1. KTh₂O₂ [#139]: r2SCAN meta-GGA mean atomic volume 31.2 Å^3/atom